{"formula": "β-silicon carbide", "case": "-1% biaxial strain in the (111) plane", "xc": "PBE0", "theoretical band gap [eV]": 3.00, "experiment": "unstrained SiC (3C, F-43m): band gap = 2.2 eV (298 K)"}